We ran optB86b-vdW on a parallel bilayer of SnS2 on ZrS2 in AbC CaB stacking (sites lettered from the bottom, anions in capitals, strained to a common lattice) (remark: not checked against measurements; sensitive to the choice of valence shells) and found that its bilayer energy minus that of the AbC AbC stacking sequence is 79.22 meV per unit cell and its spacing of the atomic planes bounding the van der Waals gap is 3.544 Å. When a parallel bilayer of HfSe2 in AbC CaB stacking (stacking sequence read from the bottom up, capital letters denote anions) is calculated with HSE06-D3(BJ) on r²SCAN+rVV10 geometries (remark: not checked against measurements; sensitive to the layer spacing, which this method didn't relax), the bilayer energy minus that of the AbC AbC stacking sequence is 137.07 meV per unit cell. When two-layer ZrSe2 in parallel orientation (bottom layer AbC, top layer BcA) (stacking sequence read from the bottom up, capital letters denote anions) is calculated with optB86b-vdW (remark: not checked against measurements; sensitive to the choice of valence shells), the bilayer energy minus that of the AbC AbC stacking sequence is 38.26 meV per unit cell and the spacing of the atomic planes bounding the van der Waals gap is 3.164 Å. When a parallel bilayer of PtSe2 on HfSe2 midway between AbC AbC and AbC BcA stacking (bottom-up stacking notation, uppercase anions, strained into a commensurate 1×1 cell) is calculated with rev-vdW-DF2 (remark: not checked against measurements; sensitive to the choice of valence shells), the bilayer energy minus that of the AbC AbC stacking sequence is 35.00 meV per unit cell and the spacing of the atomic planes bounding the van der Waals gap is 3.132 Å. When a parallel bilayer of HfS2 on ZrS2 in AbC CaB stacking (bottom-up stacking notation, uppercase anions, strained into a commensurate 1×1 cell) is calculated with optB86b-vdW (remark: not checked against measurements; sensitive to the choice of valence shells), the bilayer energy minus that of the AbC AbC stacking sequence is 75.34 meV per unit cell and the spacing of the atomic planes bounding the van der Waals gap is 3.474 Å. When a parallel bilayer of PtSe2 on SnS2 in AbC CaB stacking (bottom-up stacking notation, uppercase anions, strained into a commensurate 1×1 cell) is calculated with r²SCAN+rVV10 (remark: not checked against measurements), the bilayer energy minus that of the AbC AbC stacking sequence is 80.28 meV per unit cell, the spacing of the atomic planes bounding the van der Waals gap is 3.808 Å and the Δφ (electrostatic potential in vacuum, above minus below) is -49.4 mV. When a parallel bilayer of PtSe2 on HfS2 with its upper layer shifted 1/6 of the cell's long diagonal from AbC CaB stacking (sites lettered from the bottom, anions in capitals, strained to a common lattice, AbC AbC is at 1/3) is calculated with r²SCAN+rVV10 (remark: not checked against measurements), the bilayer energy minus that of the AbC AbC stacking sequence is 50.28 meV per unit cell, the spacing of the atomic planes bounding the van der Waals gap is 3.447 Å and the Δφ (electrostatic potential in vacuum, above minus below) is 48.0 mV. We ran HSE06-D3(BJ) on r²SCAN+rVV10 geometries on a parallel bilayer of SnSe2 on HfSe2 midway between AbC AbC and AbC BcA stacking (bottom-up stacking notation, uppercase anions, strained into a commensurate 1×1 cell) (remark: not checked against measurements; sensitive to the layer spacing, which this method didn't relax) and found that its bilayer energy minus that of the AbC AbC stacking sequence is 35.84 meV per unit cell. We ran optB86b-vdW on a parallel bilayer of PtSe2 in AbC CaB stacking (stacking sequence read from the bottom up, capital letters denote anions) (remark: not checked against measurements; sensitive to the choice of valence shells) and found that its bilayer energy minus that of the AbC AbC stacking sequence is 137.52 meV per unit cell and its spacing of the atomic planes bounding the van der Waals gap is 3.678 Å. When two-layer PtS2 in parallel orientation (bottom layer AbC, top layer BcA) (stacking sequence read from the bottom up, capital letters denote anions) is calculated with LDA (remark: not checked against measurements), the bilayer energy minus that of the AbC AbC stacking sequence is 99.11 meV per unit cell, the spacing of the atomic planes bounding the van der Waals gap is 2.899 Å, the interlayer shear mode of rigid layers is 13.5 cm^-1 and the out-of-plane rigid-layer mode frequency is 31.6 cm^-1. We ran optB86b-vdW on a parallel bilayer of SnS2 on HfS2 in AbC CaB stacking (bottom-up stacking notation, uppercase anions, strained into a commensurate 1×1 cell) (remark: not checked against measurements; sensitive to the choice of valence shells) and found that its bilayer energy minus that of the AbC AbC stacking sequence is 75.76 meV per unit cell and its spacing of the atomic planes bounding the van der Waals gap is 3.566 Å. We ran LDA on a parallel bilayer of SnSe2 midway between AbC AbC and AbC BcA stacking (stacking sequence read from the bottom up, capital letters denote anions) (remark: not checked against measurements) and found that its bilayer energy minus that of the AbC AbC stacking sequence is 45.51 meV per unit cell and its spacing of the atomic planes bounding the van der Waals gap is 2.972 Å. When two-layer HfS2 in parallel orientation (bottom layer AbC, top layer BcA) (stacking sequence read from the bottom up, capital letters denote anions) is calculated with rev-vdW-DF2 (remark: not checked against measurements; sensitive to the choice of valence shells), the bilayer energy minus that of the AbC AbC stacking sequence is 26.16 meV per unit cell and the spacing of the atomic planes bounding the van der Waals gap is 3.094 Å. When a parallel bilayer of SnS2 in AbC CaB stacking (stacking sequence read from the bottom up, capital letters denote anions) is calculated with LDA (remark: not checked against measurements), the bilayer energy minus that of the AbC AbC stacking sequence is 79.58 meV per unit cell and the spacing of the atomic planes bounding the van der Waals gap is 3.630 Å. When a parallel bilayer of HfSe2 on ZrSe2 in AbC CaB stacking (bottom-up stacking notation, uppercase anions, strained into a commensurate 1×1 cell) is calculated with r²SCAN+rVV10 (remark: not checked against measurements), the bilayer energy minus that of the AbC AbC stacking sequence is 83.52 meV per unit cell, the spacing of the atomic planes bounding the van der Waals gap is 3.706 Å and the Δφ (electrostatic potential in vacuum, above minus below) is 36.8 mV.